At the HSE06 with spin–orbit coupling level, p-type carriers in potassium copper tantalum selenide (K<sub>2</sub>CuTaSe<sub>4</sub>) [Fddd] shows a Seebeck coefficient at 300 K (doping 1e+18 per cm³) of 637 μV/K, a Seebeck coefficient at 300 K (doping 1e+19 per cm³) of 439 μV/K, a Seebeck coefficient at 300 K (doping 1e+20 per cm³) of 241 μV/K and a Seebeck coefficient at 300 K (doping 1e+21 per cm³) of 83 μV/K.

At the r²SCAN with spin–orbit coupling level, p-type carriers in scheelite-type CaO<sub>4</sub>Se (remark: The holes are so heavy that they may hop rather than move in bands, which the calculation assumes) shows a Seebeck coefficient at 300 K (doping 1e+18 per cm³) of 820 μV/K, a Seebeck coefficient at 300 K (doping 1e+19 per cm³) of 622 μV/K, a Seebeck coefficient at 300 K (doping 1e+20 per cm³) of 424 μV/K and a Seebeck coefficient at 300 K (doping 1e+21 per cm³) of 225 μV/K.